First-principles data

Calculations on the Ge-site Ga impurity in the a-Ti0.50(Si,Ge)0.50 contact layer on Si0.5Ge0.5 (sample 3, site 13, coordination shell: 8 Ti, 1 Si) with r²SCAN (VASP, relaxed, k points: 4) yield a segregation energy from the bulk of -0.12 eV, a shift of the electron barrier of 0.000 eV and a volume added by the dopant of -0.182 Å³.
With r²SCAN (VASP, four layers), we obtain for an oxygen adlayer on Ir(111) (remark: may be unconverged) a change in work function at 1/4 ML of 0.21 eV.
With r²SCAN (our DFT code, unrelaxed, k points: 4), we obtain for sample 26 of the contact of amorphous Ti0.50Si0.50 on silicon with Si replaced by As at plane 4, site 4 (4 Si neighbours) a segregation energy from the bulk of -0.15 eV and a shift of the electron barrier of -0.392 eV.
With DFT (r2SCAN), we obtain for a (11-22) grain boundary in Ru with interstitial C at site 1 an excess volume of 0.290 Å and a specific resistance of 0.421 fΩ m².
Calculations on oxygen on a +4% strained osmium (0001) surface with a layer of platinum just beneath the top atomic layer with r²SCAN (VASP, free layers: 2, k points: 12, layers: 4) yield a O adsorption energy at 1/4 ML of -3.43 eV and a change in work function at 1/4 ML of -0.30 eV.
Calculations on oxygen on Re(0001) at +3% strain with the mean of r²SCAN and BEEF-vdW yield a O adsorption energy at 1/4 ML of -3.76 eV, a O adsorption energy from 1/4 to 1/2 ML of -3.63 eV, a change in work function at 1/4 ML of 0.09 eV, a upright O vibration at 1/4 ML of 518 cm⁻¹ and an energy of swapping the top two layers under oxygen of 0.00 eV/atom.
With the mean of r²SCAN and BEEF-vdW, we obtain for oxygen on Nb(110) at -2% strain a O adsorption energy at 1/4 ML of -4.65 eV, a O adsorption energy from 1/4 to 1/2 ML of -4.45 eV, a change in work function at 1/4 ML of -0.02 eV, a upright O vibration at 1/4 ML of 473 cm⁻¹ and an energy of swapping the top two layers under oxygen of 0.00 eV/atom.
Calculations on phosphorus migrating along Si⁰-Si²⁺-O (entry 30, with 2.35 Å Si-Si bond and 138° Si-O-Si angle) at the model E interface between (110) silicon and SiO2 at a strain of -0.5% with r²SCAN (VASP, on a learned potential's structure) yield a migration barrier of 0.62 eV.
Calculations on sample 4 of the contact of amorphous Ni0.50Si0.50 on silicon with Si replaced by Sn at plane 3, site 3 (4 Si neighbours) with r²SCAN (VASP, relaxed, cells: 2, spin orbit: False) yield a segregation energy from the bulk of -0.12 eV, a shift of the electron barrier of -0.026 eV and a volume added by the dopant of 7.05 Å³.
With DFT (r2SCAN), we obtain for a (10-11) grain boundary in Ru with interstitial O at site 3 a segregation energy per defect of -0.63 eV, a boundary energy of -0.19 J/m², an excess volume of 0.630 Å and a specific resistance of 0.664 fΩ m².
Calculations on O_ads on Pd(111) covered with one monolayer of Mo with r²SCAN (our DFT code, free layers: 2, k points: 12, layers: 4) yield a O adsorption energy at 1/4 ML of -4.20 eV.
Calculations on the sulfur atom replacing silicon at film site 1, with 2 titanium and 2 silicon neighbours, in wide sample 9 of an amorphous Ti0.50Si0.50 contact to silicon with HSE06 (VASP, unrelaxed, spin: True) yield a segregation energy from the bulk of -1.76 eV and a shift of the electron barrier of -0.109 eV.
Calculations on C for Ge in the film (site 24, with 7 Ti as neighbours) at a contact of amorphous Ti0.50(Si,Ge)0.50 on Si0.5Ge0.5, wide sample 6 with r²SCAN (VASP, relaxed, k points: 3) yield a segregation energy from the bulk of -0.55 eV, a shift of the electron barrier of -0.05 eV and a volume added by the dopant of -15.9 Å³.
Calculations on the Σ11(113) boundary of iridium with N solute in interstice 1 with DFT (r2SCAN) yield a segregation energy per defect of -1.21 eV, a boundary energy of -0.98 J/m² and an excess volume of 0.896 Å.
With hybrid DFT (HSE06), we obtain for the Se hop across Si-O-Si unit no. 16 (130°), along Si(IV)-O-Si(IV), in SiO2 glass (model B, strain -2.1%) a formation energy relative to the atom in crystalline Si of 0.59 eV, an energy change in the hop of 0.02 eV and a migration barrier of 1.00 eV.
With BEEF-vdW (VASP), we obtain for oxygen on Pt_ML/Ir(111) exposed to 10 L O2 at 450 K an adsorption energy of the last O atoms of -0.55 eV and a mean O adsorption energy of -0.47 eV.
With HSE06 (VASP, on relaxed structures, arrangements: 3), we obtain for an elementary arsenic diffusion step from O to O past Si⁴⁺ at the interface of SiO2 with (111)-oriented silicon (structural model A, site 8, Si-O-Si bridges of 131° and 117°) a formation energy relative to the atom in crystalline Si of 3.78 eV.
Calculations on sample 7 of the contact of amorphous Ti0.50Si0.50 on silicon with Si replaced by Sn at plane 3, site 1 (4 Si neighbours) with r²SCAN (VASP, unrelaxed, k points: 4, spin orbit: False) yield a segregation energy from the bulk of 0.14 eV and a shift of the electron barrier of -0.017 eV.
Calculations on the Al-for-Si substitution in layer 2 of a-Ti0.50(Si,Ge)0.50/Si0.5Ge0.5 interface sample 3 (site 2, NN: 2 Ge + 2 Si) with HSE06 with spin–orbit coupling yield a segregation energy from the bulk of -0.79 eV and a shift of the electron barrier of 0.200 eV.
With r²SCAN (VASP, on a learned potential's structure, cutoff ev: 450, mesh ang: 45, semicore: True), we obtain for a Σ3(111) GB in pure Mo a boundary energy of 2.087 J/m².
Calculations on the B dopant occupying Si site 3 in plane 1 of an amorphous Ti0.50Si0.50 contact to Si (4 Ti and 2 Si nearest neighbors, sample 14) with HSE06 (our DFT code, unrelaxed, k points: 2) yield a segregation energy from the bulk of -0.37 eV and a shift of the electron barrier of 0.06 eV.
Calculations on a Σ5 twist (100) grain boundary in Mo, second form, with S in hole 2 with r²SCAN (our DFT code, on a learned potential's structure) yield a specific resistance of 1.343 fΩ m².
With r²SCAN (VASP, relaxed), we obtain for Sn for Si in plane 2 (site 1, with 1 Ge and 3 Si as neighbours) at a contact of amorphous Ti0.50(Si,Ge)0.50 on Si0.5Ge0.5, sample 13 a segregation energy from the bulk of 0.04 eV, a shift of the electron barrier of 0.008 eV and a volume added by the dopant of 7.38 Å³.
Calculations on O-covered Tc(0001) under a strain of -3% with HSE06 (our DFT code, free layers: 3, k points: 12, layers: 7) yield a O adsorption energy at 1/4 ML of -3.55 eV and a change in work function at 1/4 ML of 0.36 eV.
Calculations on the Cu Σ27(115) GB with O segregated to both interstitial positions 1 and 2 with r²SCAN (CP2K, on a learned potential's structure, mesh ang: 28, transmission mesh ang: 130) yield a specific resistance of 2.409 fΩ m².
Calculations on a Σ11(332) grain boundary in molybdenum with host atoms replaced by oxygen at the most spacious site and by sulfur at the most crowded site with DFT (r2SCAN) yield a segregation energy per defect of -1.68 eV, an excess volume of 1.41 Å and a specific resistance of 1.391 fΩ m².
With LDA (CP2K, unrelaxed, basis: double-ζ polarised, grid ry: 600, mesh ang: 28, reach ang: 12, transmission mesh ang: 130), we obtain for the Ru(11-23) GB a specific resistance of 0.65 fΩ m².
Calculations on Sb for Ge in plane 4 (site 3, with 2 Ge and 2 Si as neighbours) at a contact of amorphous Ti0.50(Si,Ge)0.50 on Si0.5Ge0.5, sample 22 with HSE06 with spin–orbit coupling yield a segregation energy from the bulk of -0.52 eV and a shift of the electron barrier of -0.685 eV.
With PET-MAD (a learned potential), we obtain for atomic oxygen on the Tc monolayer supported on Au(111) at a strain of -0.5% a O adsorption energy at 1/4 ML of -5.93 eV, a O adsorption energy from 1/4 to 1/2 ML of -4.33 eV, a O adsorption energy from 1/2 to 1 ML of -3.92 eV and a upright O vibration at 1/4 ML of 558 cm⁻¹.
With hybrid DFT (HSE06), we obtain for the O-Al-O migration pathway of Cs in non-crystalline SiO2 with Al in place of Si⁴⁺ (structural model A, 137° and 138° Si-O-Si angles around site 79) a formation energy relative to the atom in crystalline Si of -11.95 eV and an energy change in the hop of 0.220 eV.
With hybrid DFT (HSE06), we obtain for an elementary germanium diffusion step from O to O past Si⁴⁺ at the interface of SiO2 with (001)-oriented silicon (structural model A, site 19, Si-O-Si bridges of 144° and 155°) a formation energy relative to the atom in crystalline Si of 2.91 eV, an energy change in the hop of 1.24 eV and a migration barrier of 1.88 eV.
Calculations on a Σ11(113) grain boundary in Ir with substitutional P at the loose site with r²SCAN (VASP, on a learned potential's structure, coarse mesh) yield a segregation energy per defect of -1.66 eV and a boundary energy of -1.53 J/m².